DFT results

- hcp Mg in P63/mmc, +0.5% biaxial strain in the (0001) plane: SevenNet-l3i5 (machine-learned potential) energy relative to the unstrained cell 0.172 meV/atom, mean in-plane stress, positive in tension 0.231 GPa
- rock-salt SrSe, (001) plane strained biaxially by +1.5%: r2SCAN meta-GGA energy relative to the unstrained cell 4.271 meV/atom, mean in-plane stress, positive in tension 1.561 GPa
- delafossite ScCuO2 in R-3m, +1% biaxial strain in the (10-10) plane: PET-MAD-S 1.6 (machine-learned potential) energy relative to the unstrained cell 2.623 meV/atom, mean in-plane stress, positive in tension 3.307 GPa
- monoclinic B2NP in Cm, uniaxially strained by +0.75% along [010]: r2SCAN+D3(BJ) energy relative to the unstrained cell 0.838 meV/atom
- AuCu3-type ScGa3, (111) plane strained biaxially by -1.5%: PET-OMAD-S (machine-learned potential) energy relative to the unstrained cell 3.218 meV/atom, mean in-plane stress, positive in tension -2.218 GPa
- tetragonal CdAs2 in I4122, (001) plane strained biaxially by -2.4%: DFT (PBEsol) energy relative to the unstrained cell 5.691 meV/atom, mean in-plane stress, positive in tension -1.396 GPa
- tetragonal AlBP2 in P-4m2, (110) plane strained biaxially by -2.25%: PET-OMat-S (machine-learned potential) energy relative to the unstrained cell 10.90 meV/atom, mean in-plane stress, positive in tension -4.930 GPa
- stishovite (SiO2) in P42/mnm, [100] axis strained by +2%, remaining dimensions unchanged: PET-OMAD-S (machine-learned potential) energy relative to the unstrained cell 3.969 meV/atom, uniaxial stress, positive in tension 8.003 GPa
- 3C-SiC, uniaxially strained by -2.4% along [110]: MACE-MPA-0 (machine-learned potential) energy relative to the unstrained cell 7.823 meV/atom, uniaxial stress, positive in tension -9.998 GPa
- trigonal InAlPAs in P3m1, ε_biax = +1.5% in the (0001) plane, all other strains zero: PET-MAD-S 1.6+D3(BJ) (machine-learned potential) energy relative to the unstrained cell 5.523 meV/atom, mean in-plane stress, positive in tension 2.397 GPa
- tetragonal HfSiC2 in P-4m2, (001) plane strained biaxially by -1%: r2SCAN meta-GGA energy relative to the unstrained cell 2.439 meV/atom, mean in-plane stress, positive in tension -2.875 GPa
- tetragonal Mg3ZnO4 in P4/mmm, (001) plane strained biaxially by -1.6%: r2SCAN meta-GGA energy relative to the unstrained cell 5.459 meV/atom, mean in-plane stress, positive in tension -5.821 GPa
- MgO in Fm-3m, +2% biaxial strain in the (110) plane, other dimensions held: vdW-DF energy relative to the unstrained cell 8.771 meV/atom, mean in-plane stress, positive in tension 6.703 GPa
- rhombohedral MgGeN2 in R3m, (0001) plane strained biaxially by +1.5%: optB88-vdW energy relative to the unstrained cell 5.255 meV/atom, mean in-plane stress, positive in tension 4.079 GPa
- trigonal CaMg2Sb2 in P-3m1, (0001) plane strained biaxially by -0.5%: PET-OMAD-S+D3(BJ) (machine-learned potential) energy relative to the unstrained cell 0.426 meV/atom, mean in-plane stress, positive in tension -0.520 GPa
- c-BN, (001) plane strained biaxially by +3%: PET-OMat-S+D3(BJ) (machine-learned potential) energy relative to the unstrained cell 26.90 meV/atom, mean in-plane stress, positive in tension 23.82 GPa